Simulation summary

PBE+D3(BJ) gives an ultrathin sheet of InAlO$_3$ (parallel-stacked bilayer, O on top of O) (remark: doubtful) a work function φ of 7.93 eV.